DFT results

Crystal	Symmetry	Case	Theory	Remark	Result	expt.
PbSi5C6	P3m1	-	PET-OMat-S (machine-learned potential)	-	G$_{VRH}$ 134.3 GPa; Hill-averaged Young's modulus 319.9 GPa; C$_{11}$ 368.3 GPa; C$_{12}$ 77.43 GPa; C$_{13}$ 57.83 GPa; C$_{33}$ 433.5 GPa	-
ordered BaZr$_{0.5}$Ti$_{0.5}$O$_{3}$	Fm$\bar{3}$m, cubic	-	GGA-PBEsol	-	cell volume per atom 13.6 Å^3/atom	-
Ga3Al3As5Sb	P3m1	+2% biaxial strain in the (0001) plane	r²SCAN	-	strain energy 9.212 meV per atom; mean in-plane stress σ$_{∥}$ (positive = tensile) 2.997 GPa	-
TiCo$_{3}$O$_{6}$	R3, rhombohedral	-	GGA-PBEsol	-	magnetic moment per atom 0.30 Bohr magnetons per atom	-
ordered Mg$_{0.5}$Zn$_{0.5}$Se	R$\bar{3}$m, rhombohedral	under 1 GPa	PET-MAD-S 1.6 (machine-learned potential)	without LO-TO splitting	maximum zone-center phonon frequency (no LO-TO splitting) 281 cm-1	-
CoPt$_{2}$Cu	P2/m, monoclinic	-	GGA-PBEsol	-	electronic DOS in a window of about ±0.2 eV centered on the Fermi energy 1.200 states/eV per atom; average band velocity magnitude at E$_{F}$ 2.888 10⁵ m/s; spin polarization near the Fermi level -66.76 %; largest on-site spin moment 1.849 μB	-
ordered AlP$_{0.5}$As$_{0.5}$	Pm, monoclinic	uniaxial strain ε = +0.8% along [010]	r²SCAN	-	calculated band gap 1.67 eV	-
Ta$_{2}$NbN$_{3}$	P$\bar{6}$2m, hexagonal	-	DFT-LDA	-	electronic DOS in a window of about ±0.4 eV centered on the Fermi energy 0.086 states/eV per atom	-
zinc blende ScN	-	-	r²SCAN	-	calculated min. direct gap 2.812 eV	ScN (rock-salt, Fm-3m): smallest direct gap 2.1 eV
Y$_{2}$CuO$_{4}$	I4/mmm, tetragonal	under 4 GPa	PW91	doubtful	electronic DOS in a window of about ±0.2 eV centered on the Fermi energy 0.096 states/eV per atom	-
HfSSe	-	2D sheet	revTPSS	-	IP 5.87 eV	-
ordered In$_{0.75}$Ga$_{0.25}$P$_{0.5}$As$_{0.5}$	Amm2, orthorhombic	under 2 GPa	GGA-PBEsol	doubtful: the gap is so narrow that the bands may be inverted	hole conductivity effective mass (directional harmonic mean) 0.062 m0	-
LiAsO$_{2}$	P4mm, tetragonal	fixed LiSbO$_{2}$ cell	PBE+D3	-	calculated band gap 1.09 eV	-
SnAsGe2	Pmm2	at 8 GPa	PET-OMAD-S (machine-learned potential)	-	cell volume per atom 19.0 Å^3/atom	-
LiTaO$_{3}$	P4/mbm, tetragonal	-	GGA-PBE	-	heat of formation -2.64 eV per atom	LiTaO3 (hexagonal, R3c): formation enthalpy -1419.2 kJ/mol (298 K)
CdZrO3	R3c	-	r²SCAN	without LO-TO splitting	maximum zone-center phonon frequency (no LO-TO splitting) 750 cm-1	-
GeInSbTe$_{4}$	-	2D sheet	r²SCAN	-	calculated min. direct gap 0.853 eV	-
GaS	-	2D sheet	GGA-PBE	-	unit cell dimension a 3.642 Å; average nearest-neighbour interatomic distance 2.371 Å; thickness t measured between outermost atomic centres 4.671 Å; minimum first-shell distance around S 2.371 Å; first-shell S bond distance (max.) 2.371 Å	-
Ca$_{2}$TiSnO$_{6}$	Fm$\bar{3}$m, cubic	-	MACE-MPA-0+D3(BJ) (machine-learned potential)	-	lowest q = 0 optical phonon frequency ν$_{opt}$ (minus sign if imaginary) -229.6 cm-1	-
elpasolite Cs$_{2}$LiLaBr$_{6}$	Fm$\bar{3}$m, cubic	-	DFT-LDA	-	cell volume per atom 32.7 Å^3/atom	-
Al$_{3}$AsBi$_{2}$	P3m1, trigonal	-	GGA-PBEsol	-	bulk modulus 50 GPa	-
AlPS$_{4}$	-	2D sheet, fixed CrPS$_{4}$ cell	GGA-PBEsol	-	calculated band gap 2.03 eV	-
ScRuP	P$\bar{6}$2m, hexagonal	-	DFT-LDA	-	calculated band gap 0.00 eV	-
MgCdZnO$_{3}$	Cm, monoclinic	(001) plane strained biaxially by +1%	r²SCAN	doubtful	hole conductivity effective mass (directional harmonic mean) 0.843 m0	-